Compound & Space group & Method & Remark & Result \\
\hline
Y$_{2}$Pd$_{2}$Al & C2/c & r2SCAN meta-GGA & - & closest Pd–Al contact distance 2.60 Å; closest Y–Pd contact distance 2.94 Å \\
NaMgBr$_{3}$ & P$\bar{6}$c2 & r2SCAN with spin–orbit coupling & - & valence-band spin-splitting energy 0.00 meV; spin splitting of the conduction band 0.00 meV \\
Ba$_{2}$SbSe$_{3}$ & Immm & r2SCAN+rVV10 & - & E$_{form}$ -1.60 eV atom⁻¹ \\
Rb$_{2}$Mg$_{3}$NpF$_{12}$ & R$\bar{3}$m & r2SCAN meta-GGA & - & abs(m$_{spin}$) on Np (SOC) 2.52 μB; net spin moment with SOC 2.87 μB per formula unit \\
AgIn$_{3}$P$_{2}$Te$_{2}$ & P$\bar{4}$m2 & r2SCAN+rVV10 & - & CBM effective mass 0.07 m0 \\
Ho$_{2}$(C$_{2}$O$_{4}$)(HPO$_{3}$)$_{2}$·4H$_{2}$O & P$\bar{1}$ & HSE06 hybrid DFT & 4f levels left out & theoretical minimum vertical gap between the valence and conduction bands 5.66 eV \\
La$_{3}$Ag$_{9}$Au$_{2}$ & Immm & r2SCAN meta-GGA & - & nearest-neighbour Ag–Ag distance 2.73 Å; closest Ag–Au contact distance 2.83 Å; closest La–Ag contact distance 3.15 Å \\
CrMoSe$_{2}$S$_{2}$ & P$\bar{6}$m2 & r2SCAN+rVV10 & - & CBM effective mass 1.60 m0 \\
Sr$_{2}$SmSbO$_{6}$ & P2$_{1}$/c & r2SCAN meta-GGA & 4f levels left out & pressure derivative of the band gap 59.3 meV/GPa; theoretical change in band gap per unit volumetric strain -8.34 eV; theoretical a$_{V}$ (lowest direct gap) -8.97 eV; bulk modulus of elasticity 141 GPa \\
ZrNi$_{3}$P$_{2}$ & C2/m & r2SCAN meta-GGA & - & average Bader volume of Zr 13.1 Å^3; average Bader volume of Ni 10.7 Å^3; average Bader volume of P 15.0 Å^3 \\
SrRuAl$_{11}$ & C2/m & r2SCAN meta-GGA & - & reflectivity at 450 nm 68 %; reflectivity at 550 nm 68 %; reflectivity at 633 nm 69 %; reflectivity at 650 nm 70 % \\
VMn$_{2}$Ru$_{3}$ & P4/mmm & r2SCAN meta-GGA & - & magnetic moment per atom 0.00 Bohr magnetons per atom \\